First-principles data

We ran MACE-MPA-0+D3(BJ) (machine-learned potential) on tetragonal lithium hydroxide (space group #129) (+1.5% uniaxial strain along [100]) and found that its E_strained − E_unstrained is 0.302 meV atom⁻¹ and its σ (uniaxial, tension positive) is 0.752 GPa.
We ran MACE-MPA-0 (machine-learned potential) on Mg2Zn3O5 (space group R3m) (-2% biaxial strain in the (10-10) plane) and found that its E_strained − E_unstrained is 5.863 meV atom⁻¹ and its half-trace of the in-plane stress tensor (compression negative) is -3.771 GPa.
We ran DFT (LDA) on a sheet of GeSb2Se2Te2 (-2% uniaxial strain in its plane, at right angles to a shortest lattice vector) and found that its E_strained − E_unstrained is 2.416 meV atom⁻¹ and its uniaxial membrane stress (negative in compression) is -1.921 N/m.
We ran MACE-MPA-0 (machine-learned potential) on Ru2CoNiSi8 (space group C2/m) (-1% biaxial strain in the (001) plane) and found that its E_strained − E_unstrained is 2.154 meV atom⁻¹ and its half-trace of the in-plane stress tensor (compression negative) is -2.388 GPa.
When orthorhombic CN2Ta3 (space group #38) (-3.6% biaxial strain in the (001) plane) is calculated with PET-OMat-S (machine-learned potential), the E_strained − E_unstrained is 62.38 meV atom⁻¹ and the half-trace of the in-plane stress tensor (compression negative) is -24.68 GPa.
When rhombohedral Ge3Si2 (space group #160) (-1.6% biaxial strain in the (0001) plane) is calculated with GFN1-xTB (tight binding), the E_strained − E_unstrained is 6.094 meV atom⁻¹ and the half-trace of the in-plane stress tensor (compression negative) is -2.669 GPa.
We ran SevenNet-0 (machine-learned potential) on monoclinic AsGa4PSb2 (space group #8) (-1.6% biaxial strain in the (001) plane) and found that its E_strained − E_unstrained is 2.862 meV atom⁻¹ and its half-trace of the in-plane stress tensor (compression negative) is -1.137 GPa.
When alpha-CsSnI3 (space group Pm-3m) (+2% uniaxial strain along [001]) is calculated with DFT-r2SCAN (remark: doubtful), the E_strained − E_unstrained is 2.228 meV atom⁻¹.
When a 2D sheet of BiBrInP (+2% biaxial strain in its plane) is calculated with DFT (LDA), the E_strained − E_unstrained is 5.479 meV atom⁻¹ and the avg. in-plane σ_2D (tension > 0) is 1.237 N/m.
We ran PET-OMAD-S (machine-learned potential) on cubic Ag7Li (space group #225) (+1.6% uniaxial strain along [110], other dimensions held) and found that its E_strained − E_unstrained is 1.911 meV atom⁻¹ and its σ (uniaxial, tension positive) is 2.271 GPa.
When wurtzite AlSb (space group P63mc) (+4.5% shear strain between [1-100] and [0001]) is calculated with DFT-PBEsol, the E_strained − E_unstrained is 4.141 meV atom⁻¹ and the τ is 1.004 GPa.
When rhombohedral Al2CS (space group #160) (+1% uniaxial strain along [1-100]) is calculated with DFT-PBE, the E_strained − E_unstrained is 0.812 meV atom⁻¹ and the σ (uniaxial, tension positive) is 1.857 GPa.
We ran DFT (LDA) on monoclinic La2MgO6Ti (space group #14) (+2.25% shear strain between [010] and [100]) and found that its E_strained − E_unstrained is 1.673 meV atom⁻¹ and its τ is 2.017 GPa.
We ran vdW-DF-cx on trigonal HgMgSe2 (space group #156) (-1.5% uniaxial strain along [1-100]) and found that its E_strained − E_unstrained is 0.703 meV atom⁻¹ and its σ (uniaxial, tension positive) is -0.475 GPa.
We ran PET-OMat-S (machine-learned potential) on orthorhombic magnesium germanium nitride (+0.75% biaxial strain in the (001) plane) and found that its E_strained − E_unstrained is 1.322 meV atom⁻¹ and its half-trace of the in-plane stress tensor (compression negative) is 2.305 GPa.
We ran MACE-MPA-0 (machine-learned potential) on trigonal Cu2InO4Sc (space group #164) (+2% biaxial strain in the (0001) plane, other dimensions held) and found that its E_strained − E_unstrained is 7.928 meV atom⁻¹ and its half-trace of the in-plane stress tensor (compression negative) is 4.402 GPa.
We ran PET-OMAD-S (machine-learned potential) on α-cesium lead tribromide (+3% uniaxial strain along [110]) and found that its E_strained − E_unstrained is 1.286 meV atom⁻¹ and its σ (uniaxial, tension positive) is 0.374 GPa.
We ran PET-MAD-S 1.6 (machine-learned potential) on RuPdZnPb (space group P4mm) (+0.8% biaxial strain in the (001) plane) and found that its E_strained − E_unstrained is 1.389 meV atom⁻¹ and its half-trace of the in-plane stress tensor (compression negative) is 1.720 GPa.
When rhombohedral BiSb3Te6 (space group #160) (-2.4% uniaxial strain along [1-100]) is calculated with PBE+D3(BJ), the E_strained − E_unstrained is 2.978 meV atom⁻¹ and the σ (uniaxial, tension positive) is -1.226 GPa.
When Mn3Co2Ni7 (space group P2/m) (-0.8% biaxial strain in the (001) plane) is calculated with MACE-MPA-0 (machine-learned potential), the E_strained − E_unstrained is 1.698 meV atom⁻¹ and the half-trace of the in-plane stress tensor (compression negative) is -3.010 GPa.
We ran PBE+D3 on K2CaC2O6 (space group R-3m) (-1.5% biaxial strain in the (0001) plane) and found that its E_strained − E_unstrained is 2.813 meV atom⁻¹ and its half-trace of the in-plane stress tensor (compression negative) is -1.870 GPa.
When a 2D sheet of titanium nitride iodide (+4% uniaxial strain along a shortest lattice vector, other dimensions held) is calculated with DFT-PBEsol, the E_strained − E_unstrained is 15.18 meV atom⁻¹ and the uniaxial membrane stress (negative in compression) is 5.343 N/m.
We ran PET-OMAD-S (machine-learned potential) on tetragonal Ba2BiO6Ta (space group #87) (-1.2% uniaxial strain along [001]) and found that its E_strained − E_unstrained is 1.609 meV atom⁻¹ and its σ (uniaxial, tension positive) is -2.810 GPa.
When monoclinic GeN4Si2 (space group #6) (-0.75% biaxial strain in the (100) plane) is calculated with DFT-PBE, the E_strained − E_unstrained is 1.625 meV atom⁻¹ and the half-trace of the in-plane stress tensor (compression negative) is -3.062 GPa.
We ran SevenNet-l3i5 (machine-learned potential) on cubic Cu3NPd (space group #221) (-1.5% biaxial strain in the (110) plane) and found that its E_strained − E_unstrained is 3.193 meV atom⁻¹ and its half-trace of the in-plane stress tensor (compression negative) is -2.922 GPa.
We ran DFT-PBEsol on tetragonal MgO2Zn (space group #123) (-3% uniaxial strain along [100]) and found that its E_strained − E_unstrained is 7.490 meV atom⁻¹ and its σ (uniaxial, tension positive) is -8.413 GPa.
When rhombohedral Ga3O7P (space group #160) (+3% biaxial strain in the (0001) plane, other dimensions held) is calculated with PET-OMAD-S (machine-learned potential), the E_strained − E_unstrained is 19.83 meV atom⁻¹ and the half-trace of the in-plane stress tensor (compression negative) is 8.948 GPa.
When trigonal Si3Sn (space group #156) (-0.8% biaxial strain in the (0001) plane) is calculated with DFT-r2SCAN, the E_strained − E_unstrained is 1.763 meV atom⁻¹ and the half-trace of the in-plane stress tensor (compression negative) is -1.517 GPa.
When rhombohedral Al3GaO6 (space group #148) (+2% biaxial strain in the (0001) plane, other dimensions held) is calculated with DFT (LDA), the E_strained − E_unstrained is 12.94 meV atom⁻¹ and the half-trace of the in-plane stress tensor (compression negative) is 10.84 GPa.
When tetragonal BTO (space group #99) (-4.5% uniaxial strain along [001], other dimensions held) is calculated with rigid-ion Morse (force field) (remark: doubtful), the E_strained − E_unstrained is 21.34 meV atom⁻¹ and the σ (uniaxial, tension positive) is -12.79 GPa.
We ran DFT (LDA) on cubic CdGa4MgO8 (space group #216) (+2% biaxial strain in the (001) plane) and found that its E_strained − E_unstrained is 4.541 meV atom⁻¹ and its half-trace of the in-plane stress tensor (compression negative) is 3.301 GPa.
When rhombohedral CdMg2O6Zn3 (space group #146) (+2.4% uniaxial strain along [0001], other dimensions held) is calculated with DFT-PBEsol, the E_strained − E_unstrained is 3.744 meV atom⁻¹ and the σ (uniaxial, tension positive) is 4.059 GPa.